* CsF₆NpTl (P312): r²SCAN magnetisation 0.15 T
* Li₄Pu₃S₈ (R-3m): r²SCAN magnetisation 0.41 T
* Rb₃S₇U₂ (C2/m): r2SCAN+rVV10 magnetisation 0.034 T
* Br₈ClPa₂ (C2/m): r2SCAN+rVV10 magnetisation 0.031 T